Computed values

BiAuS2 (R-3m, no. 166), +1.5% biaxial strain in the (0001) plane, other dimensions held / PET-OMat-S (machine-learned potential) / wavenumber of the lowest-lying optical phonon at the Brillouin zone centre (negative if imaginary) 36.79 cm-1
TiNbPtAl5 (Pmm2) / DFT-r2SCAN / e-ph coupling constant 0.302 / electronic mean free path at room temperature 6.824 nm
phenacite-type Ge3N4, -1% biaxial strain in the (10-10) plane / DFT-PBEsol / calculated E_gap 2.17 eV
WZrGe2 (P-6m2), on the lattice of WTiGe2 / DFT-PBEsol / room-temperature resistivity 17.1 μΩ cm